{"compound": "Mn₅O₁₂Sn", "space_group": "C2/m, #12", "method": "r2SCAN+U+rVV10", "rms displacement of Mn along the a axis at 298 K [angstrom]": 0.054, "square root of the b-axis mean-square displacement of Mn at 298 K [angstrom]": 0.054, "Mn c-axis RMS displacement at 298 K [angstrom]": 0.087, "rms displacement of Sn along the a axis at 298 K [angstrom]": 0.054, "square root of the b-axis mean-square displacement of Sn at 298 K [angstrom]": 0.053, "Sn c-axis RMS displacement at 298 K [angstrom]": 0.142}
{"compound": "AgAsRb₂S₄", "space_group": "P1̄, #2", "method": "r2SCAN+rVV10", "rms displacement of As along the a axis at 298 K [angstrom]": 0.118, "square root of the b-axis mean-square displacement of As at 298 K [angstrom]": 0.126, "As c-axis RMS displacement at 298 K [angstrom]": 0.125, "rms displacement of S along the a axis at 298 K [angstrom]": 0.145, "square root of the b-axis mean-square displacement of S at 298 K [angstrom]": 0.160, "S c-axis RMS displacement at 298 K [angstrom]": 0.147}